Simulation summary

[PET-OMAD-S (machine-learned potential)] Ga2In2Mg7 (C2/m, #12), cadmium incorporated on the indium sublattice, 1 in 6: substitution energy = -0.01 eV
[MACE-MPA-0 (machine-learned potential)] Ti2MoSi2 (P4/mbm), Cr substituting for Mo, 1 in 6: substitution energy = 0.67 eV